DFT results

monoclinic HfO₂, Cuᵢ-Sc(Hf) associate, charge -1, spin 1/2, about C1 symmetry, nucleus: Hf with 7 O at 2.03 to 2.28 Å, 4.35 Å from the atom with the most spin | HSE06 (remark: hardly checked against measurements for such a metal; this charge is never the stable one; the orbital term is left out, and may be large; the isotropic part lacks core polarization) | A_iso(¹⁷⁷Hf): 41.9 MHz | axial part (A∥ − A_iso)/2 of the ¹⁷⁷Hf hyperfine tensor: 1.18 MHz